DFT (r2SCAN) run on trigonal Nb3V8Al (P3m1) finished: ε_2 at 3 eV excluding the intraband (Drude) term = 22, ε_2 at 5 eV excluding the intraband (Drude) term = 12
DFT (r2SCAN) run on tetragonal ScZr2In (I4/mmm) finished: ε_2 at 3 eV excluding the intraband (Drude) term = 14, ε_2 at 5 eV excluding the intraband (Drude) term = 6.4
DFT (r2SCAN) run on orthorhombic BaIr2Zn3 (Cmcm) finished: ε_2 at 0.5 eV excluding the intraband (Drude) term = 71, ε_2 at 0.75 eV excluding the intraband (Drude) term = 56, ε_2 at 1 eV excluding the intraband (Drude) term = 39, ε_2 at 1.25 eV excluding the intraband (Drude) term = 22, ε_2 at 1.5 eV excluding the intraband (Drude) term = 21, ε_2 at 2 eV excluding the intraband (Drude) term = 14
DFT (r2SCAN) run on tetragonal YPt2GeSi (P4/nmm) finished: ε_2 at 3 eV excluding the intraband (Drude) term = 9.5, ε_2 at 5 eV excluding the intraband (Drude) term = 8.5